First-principles data

crystal	space group	case	method	remark	result
BaYMn₄P₄	P4/mmm, #123	-	HSE06	-	density of states within about 0.2 eV of the Fermi level 0.239 states/eV per atom; spin polarisation near the Fermi level -14.81 %; largest spin moment on one atom 4.212 μB
Ti₂CoAl₅	C2/m, #12	-	PBEsol	-	density of states within about 0.2 eV of the Fermi level 0.648 states/eV per atom; shear modulus (Hill average) 61.71 GPa; Young's modulus (Hill average) 158.3 GPa; Poisson's ratio (Hill average) 0.282; longitudinal speed of sound in a polycrystal 7.083 km/s; transverse speed of sound in a polycrystal 3.901 km/s
Zn3N2	Fmmm	-	PBEsol	doubtful: it relaxed to a cell whose proportions differ from the given one's by over 8%	density of states within about 0.2 eV of the Fermi level 0.099 states/eV per atom; shear modulus (Hill average) 26.58 GPa; Young's modulus (Hill average) 74.84 GPa; elastic constant C11 231.8 GPa; elastic constant C12 56.97 GPa; elastic constant C13 85.25 GPa
Sr₂Au₃Ag₄	Fmmm, #69	-	LDA	-	density of states within about 0.2 eV of the Fermi level 0.323 states/eV per atom
MnAu₆Ag₂	C2/m, #12	-1.2% biaxial strain in the (100) plane	r2SCAN	-	density of states within about 0.2 eV of the Fermi level 0.267 states/eV per atom; spin polarisation near the Fermi level 3.91 %; largest spin moment on one atom 4.392 μB; energy relative to the unstrained cell 2.438 meV/atom; mean in-plane stress, positive in tension -1.877 GPa
Fe₃Ir	P4/mmm, #123	+3.6% biaxial strain in the (001) plane	r2SCAN	-	density of states within about 0.2 eV of the Fermi level 0.472 states/eV per atom; mean Fermi velocity 4.227 10⁵ m/s; spin polarisation near the Fermi level -36.61 %; largest spin moment on one atom 3.188 μB
Pd₃Co₂In₂	C2/m, #12	-	BEEF-vdW	-	density of states within about 0.2 eV of the Fermi level 0.836 states/eV per atom; spin polarisation near the Fermi level -52.20 %; largest spin moment on one atom 1.688 μB
TaMnPd₆	P4/mmm, #123	-	PBEsol	-	density of states within about 0.2 eV of the Fermi level 0.351 states/eV per atom; spin polarisation near the Fermi level 31.87 %; largest spin moment on one atom 3.941 μB; orbital moment of the most magnetic element 0.018 μB; shear modulus (Hill average) 94.63 GPa; Young's modulus (Hill average) 246.3 GPa
Cu₂InSn	Pmmn, #59	started as P21/m	LDA	-	density of states within about 0.2 eV of the Fermi level 0.347 states/eV per atom
Mg₂ScCrO₆	C2/m, #12	-	r2SCAN	-	density of states within about 0.2 eV of the Fermi level 0.119 states/eV per atom; spin polarisation near the Fermi level 100 %; largest spin moment on one atom 1.350 μB
Al3GeN	Pm-3m	at 12 GPa	rev-vdW-DF2	-	density of states within about 0.2 eV of the Fermi level 0.212 states/eV per atom
Nb₂Ru	I4/mmm, #139	-	HSE06	-	density of states within about 0.2 eV of the Fermi level 0.508 states/eV per atom; mean Fermi velocity 5.722 10⁵ m/s
Ti₄PbSiN₂	P6̄m2, #187	on the lattice of Ti4SnSiN2	HSE06	-	density of states within about 0.2 eV of the Fermi level 0.474 states/eV per atom
Nb5Cr	Cmmm	-2% biaxial strain in the (001) plane	r2SCAN	-	density of states within about 0.2 eV of the Fermi level 1.139 states/eV per atom; energy relative to the unstrained cell 12.34 meV/atom; mean in-plane stress, positive in tension -5.856 GPa
SiPd₂	I4/mmm, #139	+3.38% shear strain between [100] and [001]	SCAN+rVV10	-	density of states within about 0.2 eV of the Fermi level 0.326 states/eV per atom; energy relative to the unstrained cell 3.635 meV/atom; shear stress 2.491 GPa
TiV₅	P3̄m1, #164	-	OFR2	-	density of states within about 0.2 eV of the Fermi level 1.743 states/eV per atom
Lu₄FeCd₃	P4/mmm, #123	-	r2SCAN+rVV10	-	density of states within about 0.2 eV of the Fermi level 0.498 states/eV per atom
Ta₂Si	I4/mmm, #139	-	SOGGA	-	density of states within about 0.2 eV of the Fermi level 0.528 states/eV per atom; mean Fermi velocity 5.260 10⁵ m/s; shear modulus (Hill average) 101.9 GPa; Young's modulus (Hill average) 263.8 GPa; elastic constant C11 318.8 GPa; elastic constant C12 166.8 GPa
Zr₃TiNb₂Ge₄	Amm2, #38	+6.75% shear strain between [001] and [010]	r2SCAN	-	density of states within about 0.2 eV of the Fermi level 0.464 states/eV per atom; energy relative to the unstrained cell 24.81 meV/atom; shear stress 6.450 GPa
AgAl₂S₄	P4̄2m, #111	+0.5% biaxial strain in the (001) plane	N12	-	density of states within about 0.2 eV of the Fermi level 0.643 states/eV per atom; energy relative to the unstrained cell 0.236 meV/atom; mean in-plane stress, positive in tension 0.418 GPa
MoAs₂	Cmc2₁, #36	at 6 GPa	AM05	-	density of states within about 0.2 eV of the Fermi level 0.191 states/eV per atom
ScAu6Bi	P4/mmm	on the lattice of ScPd6Bi	HSE06	-	density of states within about 0.2 eV of the Fermi level 0.339 states/eV per atom
B11 TiAu	P4/nmm	+1.5% biaxial strain in the (110) plane	r2SCAN+rVV10	-	density of states within about 0.2 eV of the Fermi level 0.504 states/eV per atom; mean Fermi velocity 4.201 10⁵ m/s
La₂Cu₂Au₃	C2/m, #12	at 2 GPa	SG4	-	density of states within about 0.2 eV of the Fermi level 0.602 states/eV per atom
Ni2In3	P-3m1	+2.4% uniaxial strain along [0001], other dimensions held	PBEsol	-	density of states within about 0.2 eV of the Fermi level 0.331 states/eV per atom; uniaxial stress, positive in tension 4.683 GPa
Ni₃Se₄	R3̄m, #166	-	vdW-DF2	-	density of states within about 0.2 eV of the Fermi level 0.559 states/eV per atom
BaAg₂InSe₄	I4̄2m, #121	-	HSE06	-	density of states within about 0.2 eV of the Fermi level 0.269 states/eV per atom
NbO	P4/nmm, #129	on the lattice of VO	OFR2	-	density of states within about 0.2 eV of the Fermi level 0.353 states/eV per atom; mean Fermi velocity 6.880 10⁵ m/s
Nb₄TaC₅	I4/m, #87	on the lattice of Hf4TaC5	r2SCAN+SOC	-	density of states within about 0.2 eV of the Fermi level 0.379 states/eV per atom
Al₅WCo₄	P4/mmm, #123	-	r2SCAN	-	density of states within about 0.2 eV of the Fermi level 0.550 states/eV per atom
MnCo₂In	Fm3̄m, #225	-	optB88-vdW	-	density of states within about 0.2 eV of the Fermi level 0.862 states/eV per atom; mean Fermi velocity 1.942 10⁵ m/s; spin polarisation near the Fermi level 30.07 %; shear modulus (Hill average) 61.48 GPa; Young's modulus (Hill average) 163.5 GPa; elastic constant C11 202.7 GPa
Ta₃Ir₄Al	P4/mmm, #123	-	HSE06	-	density of states within about 0.2 eV of the Fermi level 0.443 states/eV per atom